monoclinic Ga2O3, Fe_Ga-Mg_Ga pair, charge 0, spin 2, on the Ga site with 6 O at a mean 2.00 Å and the Ga site with 6 O at a mean 2.00 Å, about C1 symmetry, nucleus: O with 3 Ga at 1.86 to 2.07 Å and 1 Fe at 2.10 Å, 2.1 Å from the atom with the most spin / HSE06 hybrid DFT / p-projected spin magnetization within the atom's PAW sphere 0.080 electrons
thermal Ti(CH3CH(CH3)O)4–Si2H6 ALD of Ti5Si3 onto a Ti5Si3(0001) slab terminated by both Si and Ti, doses: 10 Pa for 2 s then 100 Pa for 10 s, with 5 s purges / a mean-field microkinetic model on r²SCAN+rVV10//rev-vdW-DF2 (worse than guessing on published processes) (remark: this model missed its lab check; the model has no sink for the precursor's carbon, so any that stays limits growth; no growth of Ti5Si3, with solid SiO2 favoured; that may be false, as this functional puts deposition too far uphill) / net number of Si atoms deposited per unit area per cycle at 300 °C 0.00 atoms/nm² / net number of Ti atoms deposited per unit area per cycle at 300 °C 0.00 atoms/nm² / net number of Si atoms deposited per unit area per cycle at 400 °C 0.00 atoms/nm² / net number of Ti atoms deposited per unit area per cycle at 400 °C 0.00 atoms/nm²
α-Al2O3, Y_Al-O_i pair, q = 0, point group C1 / RPBE at r²SCAN's lattice / O–O bond length at the defect 1.432 angstrom
m-ZrO2, Ni_i, defects of charge +2, no scattering by free electrons or holes, mean over crystal directions / HSE06 (partly with r²SCAN force constants) + T-matrix and Boltzmann transport (remark: the same calculation in r2SCAN missed its lab check on dopants that give free carriers; the defect's scattering is probably a little low; the host's anharmonic force constants fit less well than usual) / number density of defects degrading the 300 K lattice thermal conductivity by 10% 8.3e+19 per cm³
amorphous oxide of In and Zn in the atomic ratio 1:5, Zn atom (neighbours O at 1.85, 1.88 and 1.89 Å; nearest metal Zn at 2.88 Å; 2.35 Å from the defect) at an O vacancy (charge +2; the missing O was bonded to 1 In and 2 Zn; nearest metals In at 2.1 Å, Zn at 2.3 Å, Zn at 2.4 Å, Zn at 3.1 Å and Zn at 3.1 Å) / r2SCAN meta-GGA (remark: not checked against measurements; a learned potential made the glass; without the cell's charged background, about 0.2 eV higher per unit of positive charge; with the core hole its sign may differ) / Zn 1s XPS binding energy shift (initial-state approximation) referenced to the mean of all Zn sites in the defect-free film 0.67 eV / defect-induced initial-state shift in the Zn 1s binding energy of the same atom 1.08 eV
a Si dangling bond (backed by two Ge and one Si) near the interface of HfO2/SiO2 on Si0.75Ge0.25(001) strained to Si, 0.6 Å into the Si0.75Ge0.25 from interface 4, the lower (001) face of Si0.75Ge0.25 against SiO2, total charge 0, reaction: Si• + HCl → Si-Cl + H / HISS (remark: one path at one site in one model; not checked against measurements) / ΔE_rxn (separated reactants → separated products) 1.40 eV
gaseous RuO2F, name: fluorodioxoruthenium / binary-encounter-Bethe (BEB) theory on G0W0 levels//ωB97X-D3(BJ) (remark: not checked against measurements) / σ_ion (total, electron impact, 12 eV) 0.109 Å² / σ_ion (total, electron impact, 15 eV) 0.568 Å² / σ_ion (total, electron impact, 20 eV) 2.16 Å² / σ_ion (total, electron impact, 30 eV) 4.78 Å² / σ_ion (total, electron impact, 50 eV) 7.39 Å² / σ_ion (total, electron impact, 70 eV) 8.36 Å²
reactant complex of the gas-phase ligand exchange WOF4 + SiH3N(CH3)2 → WO(N(CH3)2)F3 + SiH3F, multiplicity: singlet / PBE0-D3(BJ)//ωB97X-D3(BJ) (remark: not checked against measurements) / ΔH_298 with respect to the isolated reactants -85.9 kJ mol⁻¹